Simulation summary

Calculations on a (100)-oriented chalcostibite copper antimony disulphide surface (6.0 Å film) with DFT (PBE) yield an EA of 4.75 eV. Measurements on CuSbS2 (Pnma) find an electron affinity of 3.43 eV (XPS).
With DFT-LDA, we obtain for the (11-20) surface of GaBP2 (space group P3m1) (3.5 Å film) an EA of 4.47 eV.
Calculations on a (010)-oriented dialuminum triselenide surface (space group Cc) (10.0 Å film) with SCAN yield an EA of 3.95 eV.
Calculations on a (11-20)-oriented AlBN2 surface (space group R3m) (7.1 Å film) with PW91 yield an EA of 2.84 eV.
With RPBE, we obtain for a (11-20)-oriented ordered CdS0.2Se0.8 surface (space group R3m) (6.5 Å film) an EA of 3.84 eV.
Calculations on a (11-20)-oriented In4NP3 surface (space group R3m) (10.2 Å film) with PBE0 yield an EA of 4.17 eV.
With DFT (PBE), we obtain for the (10-10) surface of wurtzite GaAs (space group P63mc) (3.5 Å film) an EA of 3.52 eV. In experiments on GaAs (F-43m), the electron affinity is 4.07 eV (300 K).
With PBEsol+D3(BJ), we obtain for a two-dimensional structure of beta-gallium monoselenide (3 layers) an EA of 3.95 eV. Experiment gives GaSe (phase not stated) an electron affinity of 3.35 eV.
With rev-vdW-DF2, we obtain for a sheet of WMo3O12 (space group Cm) (1 layer) (remark: doubtful) an EA of 7.64 eV.
Calculations on a thin film exposing the (110) face of zinc monosulfide (about 10 Å thick) with DFT (PBE) yield an EA of 3.45 eV.
With PBEsol+D3, we obtain for a sheet of 6H-CdI2 (space group P3m1) (2 layers) an EA of 3.97 eV.
Calculations on a two-dimensional structure of ordered Sb2Se1.5Te1.5 (space group Pmn2_1) (2 layers) with DFT-LDA yield an EA of 4.41 eV.